Compound	Symmetry	System	Theory	Remark	E_form [eV]
orthorhombic As2Cd	Pna21	V_Cd^{×}, 24-atom cell, Cd-rich	PBEsol+D3(BJ)	doubtful: it includes the strain energy of another functional's geometry	2.42
rhombohedral CrMn3Mo2	R-3m	Mo_Cr^{×}, 24-atom cell, from the pure elements	PBEsol	-	0.73
hexagonal Co6IrNi	P-6m2	O_i^{×}, 24-atom cell, from the pure elements	HSE06	doubtful: it includes the strain energy of another functional's geometry	-0.08
monoclinic C5MoTa2Zr2	C2/m	V_C^{×} (next to 3 Mo and 3 Zr), 30-atom cell, from the pure elements	MS-B86bl	doubtful: it includes the strain energy of another functional's geometry	-0.32
trigonal MgS3Te3Zn5	P3m1	V_S^{×} (site 1 of 3), 36-atom cell, from the pure elements	r²SCAN	-	3.81
Ga5BAs6	Cm	neutral Li interstitial, 72-atom cell, from the pure elements	SCAN+rVV10	doubtful: it includes the strain energy of another functional's geometry	0.00
Sn3Ge3Se5Te	P3m1	neutral Ge-on-Sn antisite (site 2 of 3), 36-atom cell, from the pure elements	MACE-MPA-0 (machine-learned potential)	-	0.42
Ti3Rh2NiGaAl2	Amm2	neutral Ni-on-Ti antisite (site 2 of 2), 27-atom cell, from the pure elements	PBEsol	-	1.52
AtLaO	-	V_At^{×} in a sheet, 24-atom cell, from the pure elements	optPBE-vdW	doubtful: it includes the strain energy of another functional's geometry	3.27
AgCu2GaS4	Pmn21	neutral Ag-on-Ga antisite, 32-atom cell, from the pure elements	optB88-vdW	doubtful: it includes the strain energy of another functional's geometry	2.61
tetragonal AuCa5Zn4	P4/mmm	V_Ca^{×} (site 2 of 3), 40-atom cell, from the pure elements	r2SCAN+SOC	doubtful: it includes the strain energy of another functional's geometry	1.60
tetragonal In6Pd	P4/mmm	In_i^{×}, 28-atom cell, Pd-rich	PBEsol	-	0.72
triclinic Ba8IrO2	P-1	C_i^{×}, 33-atom cell, from the pure elements	PBEsol	-	1.67
tetragonal Ge2Ir2La	P4/nmm	V_Ge^{×} (4-fold site), 30-atom cell, from the pure elements	optB88-vdW	doubtful: it includes the strain energy of another functional's geometry	1.44
tetragonal Al2Co2Cu	I4/mmm	V_Cu^{×}, 25-atom cell, from the pure elements	PBEsol	-	0.46
trigonal N3Ta2W	P3	V_Ta^{×} (6-fold site), 36-atom cell, from the pure elements	PET-OMat-S (machine-learned potential)	-	1.54
YMnGe	Pnma	neutral Mn vacancy, 24-atom cell, from the pure elements	r²SCAN	-	0.93
MgHgSe2	I-42d	neutral Mg vacancy, 32-atom cell, from the pure elements	r2SCAN+rVV10+SOC	doubtful: it includes the strain energy of another functional's geometry	5.07
rhombohedral HfNi8Y3	R3m	V_Y^{×} (next to 12 Ni and 4 Y), 36-atom cell, from the pure elements	r2SCAN+rVV10	-	0.01
tetragonal AlAu3Pd4	I4/mmm	Al_Au^{×} (next to 4 Al and 8 Pd), 32-atom cell, from the pure elements	PBEsol	-	-2.13
cubic CaLaPt4	F-43m	V_Pt^{×}, 24-atom cell, from the pure elements	MS1	doubtful: it includes the strain energy of another functional's geometry	2.78
monoclinic BaITe	C2/m	I_Te^{×}, 30-atom cell, from the pure elements	PET-MAD-S 1.6 (machine-learned potential)	-	-0.62
YScSe2	P4/mmm	neutral Y interstitial, 32-atom cell, from the pure elements	LDA	doubtful: it includes the strain energy of another functional's geometry	1.78
orthorhombic AuRh2Sc5	Fmmm	Au_i^{×}, 32-atom cell, from the pure elements	r2SCAN-L	doubtful: it includes the strain energy of another functional's geometry	0.75
monoclinic Ge6Si3Sn7	Pm	Sn_Si^{×} (site 1 of 3), 32-atom cell, from the pure elements	r2SCAN+rVV10	-	-0.12
CaCu2Zn2	I4/mmm	neutral Cu vacancy (6-fold site), 30-atom cell, from the pure elements	vdW-DF-cx	doubtful: it includes the strain energy of another functional's geometry	0.77
tetragonal AgCu2I4	I-4	Ag_Cu^{×} (site 1 of 2), 35-atom cell, from the pure elements	r2SCAN+SOC	doubtful: it includes the strain energy of another functional's geometry	0.03
Pd2Ni2GeSi	P4mm	neutral Si-on-Pd antisite (next to 4 Ge, 4 Ni, 4 Pd and 1 Si), 24-atom cell, from the pure elements	mBEEF	doubtful: it includes the strain energy of another functional's geometry	2.90
tetragonal CrRh2Sn	I4/mmm	V_Cr^{×}, 32-atom cell, from the pure elements	SevenNet-0 (machine-learned potential)	-	0.61
trigonal Ba3O9Sc2Ta	P-3m1	Ta_i^{×}, 30-atom cell, from the pure elements	PBEsol	-	1.11
LaHCl2	R3m	neutral Cl vacancy (site 2 of 2), 28-atom cell, from the pure elements	PET-OMat-S+D3(BJ) (machine-learned potential)	-	4.16
rhombohedral BaCoO8Se2	R-3	V_O^{×} (4-fold site), 36-atom cell, from the pure elements	HSE06	doubtful: it includes the strain energy of another functional's geometry	1.35